compound; space group; method; density of states within about 0.4 eV of the Fermi level [states/eV per atom]
orthorhombic ordered NbMoGe1.5Si2.5; Amm2, No. 38; LDA; 0.305